Computed values

optB86b-vdW on r²SCAN geometries predicts that solute Li atoms in Ti (P6₃/mmc) (remark: the same calculation in r2SCAN missed its lab check; this route is in doubt) has an equilibrium E_a for interstitial diffusion, from the ground-state site of 2.01 eV.
optB86b-vdW on r²SCAN geometries gives solute Os atoms in TiSi₂ (Cmcm) (rich limits set by the pure elements or spontaneous vacancies, ignoring other compounds) (remark: not checked against measurements) an equilibrium interstitial diffusion activation energy Q in the Ti-rich limit, measured from its lowest-energy site of 5.16 eV and an equilibrium interstitial diffusion activation energy Q in the Si-rich limit, measured from its lowest-energy site of 4.31 eV.
RPBE on r²SCAN geometries gives solute In atoms in Mo₂C (Pbcn) (rich limits set by the pure elements or spontaneous vacancies, ignoring other compounds) (remark: not checked against measurements) an equilibrium interstitial diffusion activation energy Q in the Mo-rich limit, measured from its lowest-energy site of 5.53 eV and an equilibrium interstitial diffusion activation energy Q in the C-rich limit, measured from its lowest-energy site of 5.80 eV.
PBEsol on r²SCAN geometries gives solute Fe atoms in Ta₂N (P3̄1m) (rich limits set by the pure elements or spontaneous vacancies, ignoring other compounds) (remark: not checked against measurements) an equilibrium interstitial diffusion activation energy Q in the Ta-rich limit, measured from its lowest-energy site of 3.67 eV and an equilibrium interstitial diffusion activation energy Q in the N-rich limit, measured from its lowest-energy site of 5.25 eV.
PBEsol on r²SCAN geometries gives solute Be atoms in WC (P6̄m2) (rich limits set by the pure elements or spontaneous vacancies, ignoring other compounds) (remark: not checked against measurements) an equilibrium interstitial diffusion activation energy Q in the W-rich limit, measured from its lowest-energy site of 5.14 eV and an equilibrium interstitial diffusion activation energy Q in the C-rich limit, measured from its lowest-energy site of 5.14 eV.
RPBE on r²SCAN geometries predicts that dissolved Pt in ZrC (Fm-3m) (rich limits set by the pure elements or spontaneous vacancies, ignoring other compounds) (remark: not checked against measurements) has an equilibrium interstitial diffusion activation energy Q in the Zr-rich limit, measured from its lowest-energy site of 5.78 eV and an equilibrium interstitial diffusion activation energy Q in the C-rich limit, measured from its lowest-energy site of 5.10 eV.
PBEsol on r²SCAN geometries gives solute Zn atoms in HfC (Fm3̄m) (rich limits set by the pure elements or spontaneous vacancies, ignoring other compounds) (remark: not checked against measurements) an equilibrium interstitial diffusion activation energy Q in the Hf-rich limit, measured from its lowest-energy site of 5.74 eV and an equilibrium interstitial diffusion activation energy Q in the C-rich limit, measured from its lowest-energy site of 4.53 eV.
RPBE on r²SCAN geometries predicts that solute Be atoms in TaN (P6̄2m) (rich limits set by the pure elements or spontaneous vacancies, ignoring other compounds) (remark: not checked against measurements; may not be converged with the cell's size; this route is in doubt) has an equilibrium interstitial diffusion activation energy Q in the Ta-rich limit, measured from its lowest-energy site of 3.80 eV and an equilibrium interstitial diffusion activation energy Q in the N-rich limit, measured from its lowest-energy site of 5.77 eV.